Relaxed structures from a DFT study of the aqueous oxidation of the Si-Si bond of Si(SiH3)F2-SiH3 (a cluster model of silicon) by ClO⁻; 3 further explicit waters, multistep oxidation

They can include metastable forms and fragments. Learned potentials proposed many of the starting structures.

An intermediate (1 Cl, 2 F, 12 H, 4 O and 3 Si atoms, charge -1, singlet), relaxed in B3LYP-D4 in a continuum of water:
22
pbc="F F F"
F 1.814 -1.817 -1.13
Si 1.3 -1.102 0.275
F 2.836 -1.453 1.022
Si 0.256 -2.448 1.898
Si 1.765 1.201 0.434
O -2.188 0.282 0.601
Cl -1.478 0.798 2.057
O -2.157 2.216 -1.248
O -0.397 0.766 -2.758
O -0.374 -0.866 -0.635
H 0.799 -3.833 1.777
H 0.599 -1.972 3.266
H -1.225 -2.543 1.799
H 0.725 2.108 -0.118
H 3.035 1.483 -0.299
H 2.001 1.581 1.854
H -1.723 2.999 -0.877
H -2.189 1.555 -0.497
H -1.046 1.369 -2.31
H -0.858 0.428 -3.54
H -0.328 -0.353 -1.491
H -1.167 -0.399 -0.08
